First-principles data

* Ir2HgZnIn4 in P42/m, temperature: 300: Boltzmann equation in r2SCAN average κL at 300 K (BTE, r2SCAN) 2.08 W/m·K, smallest principal value of the lattice thermal conductivity tensor at 300 K from the Boltzmann transport equation with r²SCAN 1.92 W/m·K, highest-to-lowest directional ratio of lattice thermal conductivity κl at 300 K obtained by solving the BTE with r2SCAN force constants 1.12, average frequency-normalised phonon linewidth at 300 K (Boltzmann transport, r2SCAN) 1.65 %, fractional contribution of intermode tunnelling to κph at T = 300 K from the phonon Boltzmann equation in r2SCAN 8.40 %
* BeSnP2 in I-42d, temperature: 300, grain: 20: Boltzmann equation in r2SCAN average κL at 300 K (BTE, r2SCAN) 35.67 W/m·K, smallest principal value of the lattice thermal conductivity tensor at 300 K from the Boltzmann transport equation with r²SCAN 33.10 W/m·K, highest-to-lowest directional ratio of lattice thermal conductivity κl at 300 K obtained by solving the BTE with r2SCAN force constants 1.12, average frequency-normalised phonon linewidth at 300 K (Boltzmann transport, r2SCAN) 0.28 %, fractional contribution of intermode tunnelling to κph at T = 300 K from the phonon Boltzmann equation in r2SCAN 0.38 %, direction-averaged κL (r2SCAN, 300 K, 20 nm grains) 3.97 W/m·K
* AuCdCuSiTe4 in I-4, No. 82, temperature: 300: Boltzmann equation in r2SCAN+rVV10 average κL at 300 K (BTE, r2SCAN) 0.72 W/m·K, smallest principal value of the lattice thermal conductivity tensor at 300 K from the Boltzmann transport equation with r²SCAN 0.63 W/m·K, highest-to-lowest directional ratio of lattice thermal conductivity κl at 300 K obtained by solving the BTE with r2SCAN force constants 1.21, average frequency-normalised phonon linewidth at 300 K (Boltzmann transport, r2SCAN) 5.30 %, fractional contribution of intermode tunnelling to κph at T = 300 K from the phonon Boltzmann equation in r2SCAN 14.78 %
* Zn2MgN2 in P-3m1, No. 164: Boltzmann equation in r2SCAN average κL at 300 K (BTE, r2SCAN) 3.66 W/m·K, smallest principal value of the lattice thermal conductivity tensor at 300 K from the Boltzmann transport equation with r²SCAN 3.60 W/m·K, highest-to-lowest directional ratio of lattice thermal conductivity κl at 300 K obtained by solving the BTE with r2SCAN force constants 1.05, average frequency-normalised phonon linewidth at 300 K (Boltzmann transport, r2SCAN) 7.86 %, fractional contribution of intermode tunnelling to κph at T = 300 K from the phonon Boltzmann equation in r2SCAN 13.98 %
* Th3CrLu2O12 in P-42m, No. 111, temperature: 300: Boltzmann equation in r2SCAN average κL at 300 K (BTE, r2SCAN) 5.44 W/m·K, minimum over directions of the r2SCAN lattice thermal conductivity (LTC) at 300 K 2.64 W/m·K, κL,max/κL,min (r2SCAN, 300 K) 2.6, mean relative phonon linewidth at 300 K (r2SCAN) 2.6 %, fractional contribution of intermode tunnelling to κph at T = 300 K from the phonon Boltzmann equation in r2SCAN 10.91 %
* ordered Ge0.5Si0.5As in P3m1, No. 156, temperature: 300: Boltzmann equation in r2SCAN+D4 average κL at 300 K (BTE, r2SCAN) 40.05 W/m·K, lowest directional κL at 300 K (r2SCAN+vdW) 2.73 W/m·K, highest-to-lowest directional ratio of lattice thermal conductivity κl at 300 K obtained by solving the BTE with r2SCAN force constants 21.47, mean phonon Γ/ω (r2SCAN+vdW, 300 K) 0.3 %, fractional contribution of intermode tunnelling to κph at T = 300 K from the phonon Boltzmann equation in r2SCAN 0.13 %
* HfGeO4 in I41/amd, No. 141, temperature: 300: Boltzmann equation in r2SCAN average κL at 300 K (BTE, r2SCAN) 12.93 W/m·K, smallest principal value of the lattice thermal conductivity tensor at 300 K from the Boltzmann transport equation with r²SCAN 12.24 W/m·K, highest-to-lowest directional ratio of lattice thermal conductivity κl at 300 K obtained by solving the BTE with r2SCAN force constants 1.17, average frequency-normalised phonon linewidth at 300 K (Boltzmann transport, r2SCAN) 1.38 %, fractional contribution of intermode tunnelling to κph at T = 300 K from the phonon Boltzmann equation in r2SCAN 2.87 %
* SnAl2O5 in Pbam, No. 55, temperature: 300, grain: 20: Boltzmann equation in r2SCAN average κL at 300 K (BTE, r2SCAN) 19.90 W/m·K, smallest principal value of the lattice thermal conductivity tensor at 300 K from the Boltzmann transport equation with r²SCAN 12.81 W/m·K, highest-to-lowest directional ratio of lattice thermal conductivity κl at 300 K obtained by solving the BTE with r2SCAN force constants 2.57, average frequency-normalised phonon linewidth at 300 K (Boltzmann transport, r2SCAN) 1.05 %, fractional contribution of intermode tunnelling to κph at T = 300 K from the phonon Boltzmann equation in r2SCAN 1.53 %, direction-averaged κL (r2SCAN, 300 K, 20 nm grains) 6.8 W/m·K